Hf3Si3N8 (Pm); PET-OMat-S (machine-learned potential); lowest optical phonon frequency at Γ (imaginary shown as negative): -60.04 cm⁻¹
ordered InGa0.5Al0.5O3 (Cm); MACE-MPA-0 (machine-learned potential); isotropic shear modulus μ (Hill approximation): 40.37 GPa; E_Hill: 110.8 GPa
IrPtSi2 (Pmn21), under uniaxial strain of -0.75% in the [010] direction; DFT-PBEsol; lattice parameter a: 3.550 Å; length of lattice vector b: 5.383 Å; c: 6.034 Å; density: 12.77 g/cm3; avg. NN distance r_NN: 2.402 Å; shortest bond length from Pt to its first coordination sphere: 2.399 Å
ordered Si0.75Sn0.25 (P-4m2), biaxially strained by +0.8% in the (001) plane; MACE-MPA-0 (machine-learned potential); energy relative to the unstrained structure: 0.911 meV/atom; average in-plane normal stress (+ tensile, − compressive): 0.757 GPa